Relaxed structures from a DFT study of these cases:
- atomic Si on the Cu(100) surface; 1.7 Si atoms/nm²
- subsurface interstitial Si under the Cu(100) surface; 1.7 Si atoms/nm²
- inward diffusion of Si at the Cu(100) surface; 1.7 Si atoms/nm²
- outward diffusion of Si at the Cu(100) surface; 1.7 Si atoms/nm²
- the transition state for diffusion of Si into the Cu(100) surface; 1.7 Si atoms/nm²

They can include metastable forms, forms that only their symmetry keeps from distorting, and reference structures, such as a clean host or a free molecule. Many lattices were held, and may come from another functional. Learned potentials proposed many of the starting structures, and made any amorphous part.

A slab (63 Cu and 1 Si atoms), relaxed in rev-vdW-DF2 with the first 18 atoms held:
64
Lattice="7.6515 0 0 0 7.6515 0 0 0 24.3" pbc="T T F"
Cu 1.275 1.275 5.5
Cu 3.826 1.275 5.5
Cu 6.376 1.275 5.5
Cu 1.275 3.826 5.5
Cu 3.826 3.826 5.5
Cu 6.376 3.826 5.5
Cu 1.275 6.376 5.5
Cu 3.826 6.376 5.5
Cu 6.376 6.376 5.5
Cu 0 0 7.303
Cu 2.55 0 7.303
Cu 5.101 0 7.303
Cu 0 2.55 7.303
Cu 2.55 2.55 7.303
Cu 5.101 2.55 7.303
Cu 0 5.101 7.303
Cu 2.55 5.101 7.303
Cu 5.101 5.101 7.303
Cu 1.276 1.28 9.111
Cu 3.828 1.275 9.116
Cu 6.374 1.274 9.115
Cu 1.276 3.826 9.11
Cu 3.822 3.826 9.113
Cu 6.38 3.826 9.112
Cu 1.276 6.372 9.112
Cu 3.828 6.377 9.116
Cu 6.374 6.378 9.115
Cu 0.004 0 10.921
Cu 2.546 0.001 10.921
Cu 5.102 0 10.928
Cu 0 2.55 10.917
Cu 2.552 2.55 10.917
Cu 5.102 2.555 10.921
Cu 0 5.102 10.917
Cu 2.552 5.102 10.918
Cu 5.102 5.098 10.922
Cu 1.277 1.272 12.736
Cu 3.826 1.278 12.73
Cu 6.378 1.277 12.73
Cu 1.277 3.826 12.712
Cu 3.832 3.827 12.736
Cu 6.374 3.826 12.736
Cu 1.277 6.381 12.736
Cu 3.826 6.376 12.73
Cu 6.378 6.376 12.73
Cu 5.104 0.001 14.541
Cu 5.103 2.54 14.549
Cu 0.007 2.554 14.53
Cu 2.548 2.554 14.53
Cu 0.007 5.099 14.53
Cu 2.548 5.099 14.53
Cu 5.103 5.114 14.549
Cu 2.563 0.001 14.55
Cu 7.642 0.001 14.551
Cu 1.279 1.28 16.301
Cu 1.278 3.827 16.295
Cu 3.823 3.828 16.297
Cu 6.381 3.828 16.298
Cu 1.279 6.373 16.301
Cu 3.781 1.325 16.353
Cu 6.428 1.324 16.354
Cu 3.781 6.331 16.353
Cu 6.428 6.331 16.354
Si 5.104 0.002 17.722

A slab (63 Cu and 1 Si atoms), relaxed in rev-vdW-DF2 with the first 18 atoms held:
64
Lattice="7.6515 0 0 0 7.6515 0 0 0 24.3" pbc="T T F"
Cu 1.275 1.275 5.5
Cu 3.826 1.275 5.5
Cu 6.376 1.275 5.5
Cu 1.275 3.826 5.5
Cu 3.826 3.826 5.5
Cu 6.376 3.826 5.5
Cu 1.275 6.376 5.5
Cu 3.826 6.376 5.5
Cu 6.376 6.376 5.5
Cu 0 0 7.303
Cu 2.55 0 7.303
Cu 5.101 0 7.303
Cu 0 2.55 7.303
Cu 2.55 2.55 7.303
Cu 5.101 2.55 7.303
Cu 0 5.101 7.303
Cu 2.55 5.101 7.303
Cu 5.101 5.101 7.303
Cu 1.274 1.275 9.119
Cu 3.826 1.276 9.119
Cu 6.375 1.275 9.118
Cu 1.275 3.828 9.108
Cu 3.824 3.83 9.11
Cu 6.375 3.83 9.109
Cu 1.275 6.375 9.106
Cu 3.827 6.376 9.112
Cu 6.376 6.373 9.106
Cu 0 2.565 10.906
Cu 2.546 2.567 10.921
Cu 5.099 2.568 10.913
Cu 0.001 5.106 10.91
Cu 2.545 5.105 10.919
Cu 5.1 5.106 10.921
Cu 0.002 7.634 10.917
Cu 2.546 7.636 10.914
Cu 5.105 7.636 10.912
Cu 1.27 1.284 12.681
Cu 3.825 1.275 12.666
Cu 6.379 1.284 12.674
Cu 1.263 3.861 12.746
Cu 3.813 3.869 12.737
Cu 6.374 3.864 12.732
Cu 3.825 6.348 12.75
Cu 6.379 6.342 12.746
Cu 1.276 6.338 12.755
Cu 2.547 0.024 14.441
Cu 5.122 0.027 14.434
Cu 5.085 2.55 14.432
Cu 0.01 0.016 14.454
Cu 2.55 2.544 14.452
Cu 7.628 2.538 14.464
Cu 2.549 5.104 14.711
Cu 5.075 5.106 14.696
Cu 7.642 5.096 14.69
Cu 1.215 3.51 16.347
Cu 6.323 3.597 16.342
Cu 6.391 6.634 16.316
Cu 3.873 6.78 16.323
Si 3.862 3.313 16.415
Cu 1.271 6.668 16.352
Cu 2.535 1.259 16.617
Cu 5.146 1.266 16.61
Cu 7.65 1.258 16.584
Cu 2.746 5.026 17.426

A slab (63 Cu and 1 Si atoms), relaxed in rev-vdW-DF2 with the first 18 atoms held:
64
Lattice="7.6515 0 0 0 7.6515 0 0 0 24.3" pbc="T T F"
Cu 1.275 1.275 5.5
Cu 3.826 1.275 5.5
Cu 6.376 1.275 5.5
Cu 1.275 3.826 5.5
Cu 3.826 3.826 5.5
Cu 6.376 3.826 5.5
Cu 1.275 6.376 5.5
Cu 3.826 6.376 5.5
Cu 6.376 6.376 5.5
Cu 0 0 7.303
Cu 2.55 0 7.303
Cu 5.101 0 7.303
Cu 0 2.55 7.303
Cu 2.55 2.55 7.303
Cu 5.101 2.55 7.303
Cu 0 5.101 7.303
Cu 2.55 5.101 7.303
Cu 5.101 5.101 7.303
Cu 1.274 1.276 9.112
Cu 3.825 1.274 9.112
Cu 6.377 1.275 9.114
Cu 1.276 3.825 9.114
Cu 3.825 3.826 9.112
Cu 6.377 3.825 9.113
Cu 1.276 6.376 9.112
Cu 3.824 6.378 9.104
Cu 6.375 6.377 9.112
Cu 2.548 0.002 10.918
Cu 0.001 2.548 10.922
Cu 2.551 2.547 10.912
Cu 5.098 2.547 10.918
Cu 0.002 5.103 10.918
Cu 2.552 5.105 10.909
Cu 5.096 5.106 10.908
Cu 0.003 7.65 10.913
Cu 5.097 7.648 10.91
Cu 1.273 1.277 12.73
Cu 3.828 1.279 12.731
Cu 6.371 1.266 12.713
Cu 1.284 3.829 12.713
Cu 3.824 3.823 12.718
Cu 6.371 3.828 12.703
Cu 1.27 6.372 12.731
Cu 3.817 6.381 12.721
Cu 6.376 6.375 12.717
Cu 2.537 0.012 14.528
Cu 5.118 2.549 14.533
Cu 2.551 2.559 14.536
Cu 7.646 2.552 14.506
Cu 2.555 5.104 14.531
Cu 5.092 5.107 14.506
Cu 7.649 5.081 14.531
Cu 5.097 7.643 14.531
Cu 7.639 7.646 14.535
Cu 6.338 1.212 16.321
Cu 1.283 1.264 16.33
Cu 3.801 1.272 16.294
Cu 3.878 3.834 16.321
Cu 1.332 3.862 16.322
Si 6.343 3.856 16.309
Cu 6.366 6.321 16.321
Cu 1.277 6.396 16.294
Cu 3.803 6.394 16.295
Cu 7.563 2.633 17.839

A slab (63 Cu and 1 Si atoms), relaxed in rev-vdW-DF2 with the first 18 atoms held:
64
Lattice="7.6515 0 0 0 7.6515 0 0 0 24.3" pbc="T T F"
Cu 1.275 1.275 5.5
Cu 3.826 1.275 5.5
Cu 6.376 1.275 5.5
Cu 1.275 3.826 5.5
Cu 3.826 3.826 5.5
Cu 6.376 3.826 5.5
Cu 1.275 6.376 5.5
Cu 3.826 6.376 5.5
Cu 6.376 6.376 5.5
Cu 0 0 7.303
Cu 2.55 0 7.303
Cu 5.101 0 7.303
Cu 0 2.55 7.303
Cu 2.55 2.55 7.303
Cu 5.101 2.55 7.303
Cu 0 5.101 7.303
Cu 2.55 5.101 7.303
Cu 5.101 5.101 7.303
Cu 1.276 1.278 9.116
Cu 3.825 1.275 9.109
Cu 6.378 1.273 9.111
Cu 1.276 3.825 9.118
Cu 3.824 3.827 9.112
Cu 6.378 3.827 9.105
Cu 1.275 6.376 9.12
Cu 3.829 6.376 9.116
Cu 6.376 6.376 9.117
Cu 2.556 0.005 10.923
Cu 5.102 0.002 10.924
Cu 7.65 0.004 10.924
Cu 2.554 2.55 10.925
Cu 5.105 2.552 10.905
Cu 7.645 2.551 10.922
Cu 2.555 5.099 10.923
Cu 5.104 5.093 10.921
Cu 7.646 5.095 10.922
Cu 1.275 1.274 12.722
Cu 3.835 1.279 12.743
Cu 6.375 1.279 12.745
Cu 1.277 3.829 12.72
Cu 3.834 3.821 12.745
Cu 1.275 6.372 12.716
Cu 3.827 6.371 12.721
Cu 6.382 6.372 12.72
Cu 6.374 3.819 12.763
Cu 0.017 2.545 14.544
Cu 2.545 2.548 14.53
Cu 0.026 5.12 14.545
Cu 2.544 5.115 14.537
Cu 5.105 5.112 14.542
Cu 0.022 7.638 14.537
Cu 2.539 7.634 14.515
Cu 5.106 7.641 14.53
Si 5.096 2.54 14.557
Cu 1.266 1.297 16.33
Cu 3.856 1.295 16.294
Cu 6.392 1.271 16.283
Cu 1.278 3.834 16.307
Cu 3.831 3.825 16.281
Cu 6.38 3.827 16.279
Cu 1.263 6.358 16.347
Cu 3.853 6.351 16.327
Cu 6.386 6.378 16.308
Cu 2.582 0.015 17.895

A slab (63 Cu and 1 Si atoms), relaxed in rev-vdW-DF2 with the first 18 atoms held:
64
Lattice="7.6515 0 0 0 7.6515 0 0 0 24.3" pbc="T T F"
Cu 1.275 1.275 5.5
Cu 3.826 1.275 5.5
Cu 6.376 1.275 5.5
Cu 1.275 3.826 5.5
Cu 3.826 3.826 5.5
Cu 6.376 3.826 5.5
Cu 1.275 6.376 5.5
Cu 3.826 6.376 5.5
Cu 6.376 6.376 5.5
Cu 0 0 7.303
Cu 2.55 0 7.303
Cu 5.101 0 7.303
Cu 0 2.55 7.303
Cu 2.55 2.55 7.303
Cu 5.101 2.55 7.303
Cu 0 5.101 7.303
Cu 2.55 5.101 7.303
Cu 5.101 5.101 7.303
Cu 1.276 1.275 9.113
Cu 3.827 1.276 9.088
Cu 6.377 1.275 9.114
Cu 1.278 3.823 9.115
Cu 3.826 3.826 9.113
Cu 6.375 3.823 9.115
Cu 1.278 6.378 9.115
Cu 3.827 6.376 9.113
Cu 6.375 6.378 9.115
Cu 0.002 0 10.925
Cu 2.556 0.004 10.917
Cu 5.098 0.004 10.918
Cu 0.002 2.55 10.925
Cu 2.556 2.545 10.917
Cu 5.099 2.545 10.917
Cu 0.002 5.102 10.913
Cu 2.552 5.101 10.923
Cu 5.103 5.1 10.923
Cu 1.287 1.275 12.723
Si 3.827 1.272 12.741
Cu 6.371 1.274 12.722
Cu 1.271 3.835 12.729
Cu 3.829 3.815 12.722
Cu 6.386 3.835 12.73
Cu 1.27 6.366 12.73
Cu 3.828 6.379 12.723
Cu 6.386 6.366 12.729
Cu 5.102 0.001 14.539
Cu 0.004 2.547 14.529
Cu 2.556 2.544 14.54
Cu 5.102 2.545 14.54
Cu 0.004 5.1 14.529
Cu 2.553 5.098 14.534
Cu 5.106 5.099 14.533
Cu 0.003 7.65 14.529
Cu 2.557 7.65 14.542
Cu 1.275 1.267 16.297
Cu 3.829 1.274 16.332
Cu 6.385 1.274 16.297
Cu 1.299 3.795 16.315
Cu 3.83 3.825 16.296
Cu 6.359 3.798 16.314
Cu 1.298 6.393 16.314
Cu 3.832 6.373 16.298
Cu 6.358 6.399 16.317
Cu 0.005 5.094 17.883

A slab (63 Cu and 1 Si atoms), relaxed in rev-vdW-DF2 with the first 18 atoms held:
64
Lattice="7.6515 0 0 0 7.6515 0 0 0 24.3" pbc="T T F"
Cu 1.275 1.275 5.5
Cu 3.826 1.275 5.5
Cu 6.376 1.275 5.5
Cu 1.275 3.826 5.5
Cu 3.826 3.826 5.5
Cu 6.376 3.826 5.5
Cu 1.275 6.376 5.5
Cu 3.826 6.376 5.5
Cu 6.376 6.376 5.5
Cu 0 0 7.303
Cu 2.55 0 7.303
Cu 5.101 0 7.303
Cu 0 2.55 7.303
Cu 2.55 2.55 7.303
Cu 5.101 2.55 7.303
Cu 0 5.101 7.303
Cu 2.55 5.101 7.303
Cu 5.101 5.101 7.303
Cu 1.276 1.277 9.117
Cu 3.824 1.275 9.105
Cu 6.378 1.275 9.111
Cu 1.275 3.823 9.116
Cu 3.824 3.829 9.111
Cu 6.376 3.827 9.109
Cu 1.275 6.377 9.12
Cu 3.826 6.377 9.117
Cu 6.373 6.377 9.116
Cu 2.555 0.008 10.921
Cu 5.099 0.01 10.921
Cu 7.646 0.004 10.924
Cu 2.557 2.549 10.92
Cu 5.098 2.549 10.904
Cu 7.648 2.551 10.923
Cu 2.552 5.098 10.923
Cu 5.1 5.1 10.924
Cu 7.645 5.098 10.922
Cu 1.274 1.276 12.719
Cu 6.367 1.284 12.746
Cu 1.279 3.828 12.72
Cu 3.829 3.819 12.746
Cu 6.371 3.822 12.741
Cu 1.278 6.382 12.714
Cu 3.821 6.376 12.718
Cu 6.375 6.383 12.72
Cu 3.826 1.279 12.762
Cu 0.007 2.565 14.531
Cu 2.529 2.55 14.547
Cu 0.015 5.128 14.51
Cu 2.538 5.108 14.535
Cu 5.103 5.11 14.528
Cu 0.007 7.645 14.534
Cu 2.526 7.63 14.542
Cu 5.099 7.638 14.543
Si 5.106 2.559 14.56
Cu 1.263 1.276 16.308
Cu 3.811 1.256 16.278
Cu 6.366 1.282 16.281
Cu 1.295 3.82 16.332
Cu 3.828 3.813 16.281
Cu 6.361 3.817 16.298
Cu 1.294 6.401 16.343
Cu 3.816 6.361 16.306
Cu 6.352 6.406 16.326
Cu 7.63 5.106 17.901

A slab (63 Cu and 1 Si atoms), relaxed in rev-vdW-DF2 with the first 18 atoms held:
64
Lattice="7.6515 0 0 0 7.6515 0 0 0 24.3" pbc="T T F"
Cu 1.275 1.275 5.5
Cu 3.826 1.275 5.5
Cu 6.376 1.275 5.5
Cu 1.275 3.826 5.5
Cu 3.826 3.826 5.5
Cu 6.376 3.826 5.5
Cu 1.275 6.376 5.5
Cu 3.826 6.376 5.5
Cu 6.376 6.376 5.5
Cu 0 0 7.303
Cu 2.55 0 7.303
Cu 5.101 0 7.303
Cu 0 2.55 7.303
Cu 2.55 2.55 7.303
Cu 5.101 2.55 7.303
Cu 0 5.101 7.303
Cu 2.55 5.101 7.303
Cu 5.101 5.101 7.303
Cu 3.691 3.687 9.048
Cu 6.508 3.697 9.05
Cu 3.677 6.516 9.044
Cu 6.51 6.514 9.046
Cu 1.286 1.266 9.161
Cu 3.856 1.275 9.219
Cu 6.365 1.279 9.217
Cu 1.275 3.838 9.218
Cu 1.271 6.346 9.22
Cu 5.087 5.116 10.118
Cu 0.022 0.008 11.045
Cu 2.541 0.006 11.048
Cu 0.024 2.527 11.043
Cu 2.545 2.524 11.045
Cu 5.113 2.666 11.077
Cu 2.649 5.088 11.072
Cu 7.537 5.091 11.075
Cu 5.107 7.556 11.07
Si 5.12 5.075 12.222
Cu 1.281 1.271 12.945
Cu 3.832 1.264 12.909
Cu 6.385 1.266 12.91
Cu 1.283 3.82 12.909
Cu 1.283 6.369 12.908
Cu 3.663 3.646 13.081
Cu 6.558 3.642 13.092
Cu 3.673 6.528 13.072
Cu 6.549 6.536 13.076
Cu 5.111 5.09 14.746
Cu 5.11 0.027 14.814
Cu 5.109 2.499 14.818
Cu 0.048 5.093 14.819
Cu 2.521 5.092 14.815
Cu 0.046 0.029 14.869
Cu 2.519 0.029 14.862
Cu 0.051 2.499 14.879
Cu 2.521 2.5 14.872
Cu 3.843 3.822 16.538
Cu 6.377 3.823 16.537
Cu 3.841 6.36 16.535
Cu 6.377 6.361 16.538
Cu 3.84 1.262 16.611
Cu 6.379 1.264 16.613
Cu 1.288 3.821 16.611
Cu 1.286 6.365 16.609
Cu 1.287 1.264 16.678

A slab (63 Cu and 1 Si atoms), relaxed in rev-vdW-DF2 with the first 18 atoms held:
64
Lattice="7.6515 0 0 0 7.6515 0 0 0 24.3" pbc="T T F"
Cu 1.275 1.275 5.5
Cu 3.826 1.275 5.5
Cu 6.376 1.275 5.5
Cu 1.275 3.826 5.5
Cu 3.826 3.826 5.5
Cu 6.376 3.826 5.5
Cu 1.275 6.376 5.5
Cu 3.826 6.376 5.5
Cu 6.376 6.376 5.5
Cu 0 0 7.303
Cu 2.55 0 7.303
Cu 5.101 0 7.303
Cu 0 2.55 7.303
Cu 2.55 2.55 7.303
Cu 5.101 2.55 7.303
Cu 0 5.101 7.303
Cu 2.55 5.101 7.303
Cu 5.101 5.101 7.303
Cu 1.278 1.273 9.115
Cu 3.826 1.275 9.113
Cu 6.374 1.273 9.115
Cu 1.278 3.828 9.115
Cu 3.826 3.826 9.113
Cu 6.374 3.828 9.115
Cu 1.275 6.376 9.113
Cu 3.826 6.376 9.088
Cu 6.376 6.376 9.113
Cu 0.002 2.549 10.913
Cu 2.552 2.55 10.923
Cu 5.102 2.551 10.923
Cu 0 5.101 10.925
Cu 2.555 5.106 10.917
Cu 5.097 5.107 10.916
Cu 2.555 7.647 10.919
Cu 5.097 7.647 10.918
Cu 0.001 7.651 10.925
Cu 1.269 1.285 12.73
Cu 3.827 1.27 12.723
Cu 6.386 1.286 12.729
Cu 1.268 3.816 12.729
Cu 3.827 3.837 12.721
Cu 6.385 3.816 12.73
Cu 1.286 6.376 12.724
Si 3.823 6.38 12.743
Cu 6.369 6.376 12.721
Cu 0 0.001 14.529
Cu 2.55 0.001 14.547
Cu 5.102 2.55 14.53
Cu 0.003 2.555 14.531
Cu 2.551 2.552 14.53
Cu 2.552 5.104 14.541
Cu 5.098 5.105 14.54
Cu 7.65 5.104 14.53
Cu 5.099 7.649 14.536
Cu 1.296 1.263 16.316
Cu 3.827 1.276 16.292
Cu 6.355 1.251 16.31
Cu 3.829 3.818 16.296
Cu 1.299 3.852 16.317
Cu 6.351 3.855 16.311
Cu 1.271 6.384 16.293
Cu 3.827 6.372 16.325
Cu 6.376 6.38 16.296
Cu 7.638 2.559 17.881
